Calculated properties

Within vdW-DF2, a neutral lanthanum vacancy (V_La) (site 2 of 2) in SrLaO (space group P-1) (36 atoms/cell) is found to have an electronic density of states near the Fermi level (within about 0.4 eV) of 0.936 states/eV per atom. Within DFT (PBEsol), a neutral helium interstitial (He_i) in Y2RhAl8 (space group P4/mmm) (33 atoms/cell) is found to have an electronic density of states near the Fermi level (within about 0.4 eV) of 0.284 states/eV per atom. Within AM05, Pt substituting for Ge in MnCo2Ge (space group Fm-3m) (1 in 8) is found to have an electronic density of states near the Fermi level (within about 0.4 eV) of 0.596 states/eV per atom and a maximum atom-resolved spin moment of 3.021 Bohr magnetons. Palladium-site zinc (Zn_Pd) (site 2 of 3) in Hf4RhPd3 (space group Pm) (1 out of 12) was studied in DFT (PBEsol), where its electronic density of states near the Fermi level (within about 0.4 eV) equals 0.765 states/eV per atom.